According to HSE06 (relaxed in HSE06) + transition-state theory with r2SCAN prefactors, O-site vacancy in amorphous quaternary In–Ga–Zn–O, In:Ga:Zn = 5:1:6 (averaged across sites) (remark: a learned potential made the glass; not checked against measurements; leaves out hops that are too fast for the theory, which lowers the mean) has a log10 rate constant (s⁻¹) at 250 °C for the lowest-barrier vacancy migration step, q = +2 of 7.8 and a log10 rate constant (s⁻¹) at 400 °C for the lowest-barrier vacancy migration step, q = +2 of 8.9. At the HSE06 + transition-state theory with r2SCAN prefactors level, O-site F in amorphous In-Ga mixed oxide ([In]:[Ga] = 2:1) (averaged across sites) (remark: a learned potential made the glass; not checked against measurements; a lower hop is often missed; one hop doesn't show how mobile it is) shows a log10 of the F jump frequency per second via the lowest-barrier path, q = +1, at 100 °C of -5.7, a log10 of the F jump frequency per second via the lowest-barrier path, q = +1, at 250 °C of -0.3 and a log10 of the F jump frequency per second via the lowest-barrier path, q = +1, at 400 °C of 2.8. According to HSE06 + transition-state theory with r2SCAN prefactors, interstitial Cl in a non-crystalline In-Ga-Zn mixed oxide (In:Ga:Zn = 1:3:2 by moles of metal) (averaged across sites) (remark: a learned potential made the glass; not checked against measurements; a lower hop is often missed; one hop doesn't show how mobile it is) has a log10 of the Cl jump frequency per second via the lowest-barrier path, q = -1, at 100 °C of -5.3, a log10 of the Cl jump frequency per second via the lowest-barrier path, q = -1, at 250 °C of -0.1 and a log10 of the Cl jump frequency per second via the lowest-barrier path, q = -1, at 400 °C of 2.8. According to r2SCAN + transition-state theory, O2 as a molecular interstitial in an amorphous oxide with cation composition Ga:Zn = 5:1 (averaged over sites neighbouring voids) (remark: a learned potential made the glass; not checked against measurements; it may sooner change its charge at most sites; a lower hop is often missed; one hop doesn't show how mobile it is) has a log10 k for the minimum-barrier hop of O2 to a new site (k in s⁻¹), q = 0, at 100 °C of -10.5, a log10 k for the minimum-barrier hop of O2 to a new site (k in s⁻¹), q = 0, at 250 °C of -4.0 and a log10 k for the minimum-barrier hop of O2 to a new site (k in s⁻¹), q = 0, at 400 °C of -0.3.